At the DFT-r2SCAN level, a (001)-oriented surface of Ag4Cu5 [P-1, triclinic] (5.8 Å thin film) (remark: doubtful) shows a workfunction of 4.14 eV.
According to DFT-r2SCAN, a (010)-oriented surface of MgPt2Si2 [C2/m, monoclinic] (6.8 Å thin film) has a workfunction of 4.61 eV.
According to vdW-DF-cx, a (101)-oriented surface of Ti5AlSb2 [I4/mcm, tetragonal] (9.2 Å thin film) has a workfunction of 3.54 eV.
At the DFT-PBEsol level, Sb replacing Se (site 2 of 3) in a sheet of CuNb2Se6 (1 in every 18 substituted) (remark: doubtful) shows a workfunction of 5.08 eV.